Computed values

According to PBEsol, the (100) surface of BaCaSi in Pnma (12.7 Å film) has an electron affinity of 2.68 eV.